α-quartz SiO2 (space group P3221) by r²SCAN+rVV10 -> B0 43 GPa; vs experiment: bulk modulus = 36.5 GPa (quartz, isotropic polycrystalline average)
rhombohedral ordered Sn0.5Ge0.5Te (space group R-3m) by r²SCAN+rVV10 -> B0 50 GPa
rhombohedral LiGeCl3 (space group R3c) by r²SCAN+rVV10 -> B0 14 GPa
AgMg2GaTe4 (space group I-42m) by r²SCAN+rVV10 -> B0 43 GPa
Dy3GaS6 (space group Cmc21) by r²SCAN+rVV10 -> B0 74 GPa
hexagonal Hf4GaN2 (space group P63/mmc) by r2SCAN meta-GGA -> B0 181 GPa
orthorhombic Li5NiO4 (space group Aea2) by r²SCAN+U -> B0 87 GPa
tetragonal Hf4Fe4Ge7 (space group I4/mmm) by r2SCAN meta-GGA -> B0 140 GPa